Computed values

formula & symmetry & system & method & result \\
\hline
VZrS4 & - & sheet & GGA-PBEsol & work function 5.76 eV \\
NaLi2CuO2 & I4mm & - & GGA-PBEsol & lattice constant a 3.616 Å; lattice constant c 10.62 Å; density 3.166 g/cm³; mean distance to the nearest neighbour 1.930 Å; shortest distance from Cu to its first shell of neighbours 1.787 Å; longest distance from Cu to its first shell of neighbours 1.816 Å \\
EuMnSi2O6 & C2/c & - & PBE+U & largest spin moment on one atom 6.740 μB \\
TiSi3O8 & No. 156 & on the lattice of GeSi3O8 & GGA-PBE & calculated smallest direct gap 4.707 eV \\
Sb2V2P3Cl3 & No. 25 & at 0.5 GPa & GGA-PBEsol & volume 21.3 Å³/atom \\
TiSnSe4 & - & sheet, +3.2% biaxial strain in its plane & GGA-PBE & calculated band gap 0.00 eV \\
3R-MoSSe & - & at 3 GPa & PBE+D3(BJ) & change in volume -4.688 % \\
Rb2P3 & Fmmm & on the lattice of Rb2As3 & HSE06 & calculated band gap 1.44 eV \\
FeSi-type OsSi & No. 198 & - & GGA-PBE & shear modulus (Hill average) 78.41 GPa; Young's modulus (Hill average) 209.4 GPa; elastic constant C11 249.2 GPa; elastic constant C12 192.9 GPa; elastic constant C44 150.9 GPa \\
Hg2TeS & No. 69 & at 4 GPa & GGA-PBEsol & density of states within about 0.2 eV of the Fermi level 0.462 states/eV per atom \\
Ni3Fe & No. 59 & +4.5% shear strain between [100] and [001] & MACE-MPA-0 (machine-learned potential) & energy relative to the unstrained cell 5.281 meV/atom; shear stress 3.330 GPa \\
BaAlSiH & No. 156 & -1% biaxial strain in the (0001) plane & revPBE & hole mass (harmonic mean over directions) 0.575 m_e; energy relative to the unstrained cell 2.041 meV/atom; mean in-plane stress, positive in tension -1.386 GPa \\